[r²SCAN] hexagonal MoAlB4 (space group P6/mmm): density = 5.36 g/cm³, energy above competing phases = 85 meV/atom, cohesive energy = 5.84 eV/atom, states at Fermi level = 0.38 per eV per atom
[r²SCAN] 6H-BaTcO3 (space group P6_3/mmc): density = 6.93 g/cm³, energy above competing phases = -73 meV/atom, cohesive energy = 5.77 eV/atom
[r2SCAN+rVV10] monoclinic BaSb2P (space group C2/m): density = 5.41 g/cm³, energy above competing phases = 106 meV/atom, cohesive energy = 3.48 eV/atom, states at Fermi level = 0.13 per eV per atom
[r²SCAN] orthorhombic Pd2Th5O12 (space group Cmmm): density = 9.65 g/cm³, energy above competing phases = 79 meV/atom, cohesive energy = 7.14 eV/atom
[r²SCAN] monoclinic CsLa8Zn4Si3AsO9 (space group P2_1/m): density = 5.83 g/cm³, energy above competing phases = 36 meV/atom, cohesive energy = 5.46 eV/atom
[GGA-PBEsol] monoclinic BaTi2O5 (space group C2): density = 5.18 g/cm³; vs experiment: density 5.2 g/cm³ (monoclinic, single crystal)
[r²SCAN] monoclinic Pb3HfO8 (space group P2): density = 9.65 g/cm³, energy above competing phases = 21 meV/atom, cohesive energy = 4.78 eV/atom
[r2SCAN+rVV10] monoclinic NaSc36As32Te8 (space group C2/m): density = 4.98 g/cm³, energy above competing phases = 64 meV/atom, cohesive energy = 5.01 eV/atom, states at Fermi level = 0.21 per eV per atom
[r²SCAN] rhombohedral HgUO4 (space group R-3m): density = 10.65 g/cm³, cohesive energy = 5.13 eV/atom
[GGA-PBEsol] MnAuTe4 (space group P2/m): density = 8.28 g/cm³, energy above competing phases = 31 meV/atom, states at Fermi level = 0.56 per eV per atom
[r²SCAN] hexagonal NbAs (space group P-6m2): density = 7.92 g/cm³, energy above competing phases = 6 meV/atom, cohesive energy = 5.44 eV/atom, states at Fermi level = 0.18 per eV per atom; vs experiment: NbAs (tetragonal, I41md): density 7.93 g/cm³
[HSE06] orthorhombic CuZn2Si4BN8 (space group Pmn2_1): density = 4.75 g/cm³, energy above competing phases = 176 meV/atom
[r²SCAN] Sr2HfGeO6 (space group Fm-3m): density = 7.04 g/cm³, energy above competing phases = 8 meV/atom, cohesive energy = 6.17 eV/atom
[HSEsol] monoclinic K5LiPb3I12 (space group P2/m): density = 4.14 g/cm³, energy above competing phases = 16 meV/atom
[r²SCAN] monoclinic SrFe2Ge2 (space group C2/m): density = 6.13 g/cm³, energy above competing phases = 91 meV/atom, cohesive energy = 4.04 eV/atom, states at Fermi level = 0.38 per eV per atom
[r²SCAN] La3Cu3Sn2Se2 (space group I213): density = 7.21 g/cm³, energy above competing phases = 216 meV/atom, cohesive energy = 4.43 eV/atom